Calculations on La3Ni8Zn (R3m, No. 160) with DFT (r2SCAN) yield a calculated band gap of 0.00 eV.
Calculations on Sr2GaSnBi (Pmmn, No. 59) with hybrid DFT (HSE06) yield a calculated band gap of 0.00 eV.
Calculations on Ni2ZrTe3 (P21/m) with hybrid DFT (HSE06) yield a calculated band gap of 0.00 eV.
With hybrid DFT (HSE06), we obtain for Y2H2Br3Cl (P3m1) a calculated band gap of 4.74 eV.
Calculations on Pb2CuO2Cl2 (I4/mmm, No. 139) with hybrid DFT (HSE06) yield a calculated band gap of 2.71 eV.
With r²SCAN+rVV10, we obtain for Re2PCl13 (P2_1/m, No. 11) a calculated band gap of 1.68 eV.
With hybrid DFT (HSE06), we obtain for Hg2BeTe3 (Cmc2_1, No. 36) a calculated band gap of 1.22 eV.
With GW (G0W0@r²SCAN), we obtain for hafnium titanate (HfTiO4) (P2/c, No. 13) a calculated band gap of 5.11 eV. In experiments on HfTiO4 (orthorhombic, Pbcn), the optical gap is 3.42 eV (film, as deposited, indirect allowed transition, XPS Hf:Ti 0.48:0.52, optical absorption).
Calculations on Y2In3PuTe6 (C2/m, No. 12) with hybrid DFT (HSE06) yield a calculated band gap of 0.56 eV.
With hybrid DFT (HSE06), we obtain for Cs3CeNd2S6 (C2/m, No. 12) (remark: 4f levels left out) a calculated band gap of 2.76 eV.
Calculations on Pa2U2Se7 (Imm2) with DFT (r2SCAN) yield a calculated band gap of 0.00 eV.
Calculations on Na2GaCrO4 (P2/m, No. 10) with r²SCAN+U yield a calculated band gap of 3.55 eV.
With hybrid DFT (HSE06), we obtain for CaNpO2Br (P2_1/m, No. 11) a calculated band gap of 1.68 eV.
Calculations on Cs3Na3MgI8 (R-3m) with r²SCAN+rVV10 yield a calculated band gap of 3.79 eV.
With hybrid DFT (HSE06), we obtain for Bi2GaSe4Cl (C2/m) a calculated band gap of 1.51 eV.
Calculations on Rh2Zn (C2/m, No. 12) with hybrid DFT (HSE06) yield a calculated band gap of 0.00 eV.
With DFT (r2SCAN), we obtain for Hf2Mo2C3 (C2/m, No. 12) a calculated band gap of 0.00 eV.
Calculations on Ba3Sb2O6 (P-1, No. 2) with hybrid DFT (HSE06) yield a calculated band gap of 3.78 eV.
Calculations on C12H13N3O2S (P-1) with r²SCAN+rVV10 yield a calculated band gap of 3.05 eV.
Calculations on Ba2OIF (Cmme, No. 67) with hybrid DFT (HSE06) yield a calculated band gap of 4.73 eV.
Calculations on La2NiPd3Sb4 (P-4m2, No. 115) with hybrid DFT (HSE06) yield a calculated band gap of 0.00 eV.
With DFT (r2SCAN), we obtain for PrPd2As2 (I4/mmm, No. 139) (remark: 4f levels left out) a calculated band gap of 0.00 eV.
Calculations on K2Li12Te7 (P-3) with hybrid DFT (HSE06) yield a calculated band gap of 2.97 eV.
Calculations on AgIn4AlTe8 (P-42m, No. 111) with hybrid DFT (HSE06) yield a calculated band gap of 1.21 eV.
Calculations on Sr2RhPtN (P4/mmm, No. 123) with hybrid DFT (HSE06) yield a calculated band gap of 0.00 eV.
Calculations on Ba2UMoO6 (Fm-3m, No. 225) with hybrid DFT (HSE06) yield a calculated band gap of 2.07 eV.
Calculations on TlPb5Cl11 (C2/m) with r²SCAN+rVV10 yield a calculated band gap of 2.96 eV.
Calculations on Rb2CeW3O12 (R-3m, No. 166) with hybrid DFT (HSE06) yield a calculated band gap of 3.33 eV.
Calculations on KCa2IO6 (Pmn2_1, No. 31) with DFT (r2SCAN) yield a calculated band gap of 3.57 eV.
Calculations on BaSrAg2 (Amm2) with DFT (r2SCAN) yield a calculated band gap of 0.00 eV.
Calculations on zinc disulfide (ZnS2) (Pa-3, No. 205) with hybrid DFT (HSE06) yield a calculated band gap of 2.50 eV. Measurements on it find a band gap of 2.7 eV.
With hybrid DFT (HSE06), we obtain for LiAg3F4 (Pmn21) a calculated band gap of 2.31 eV.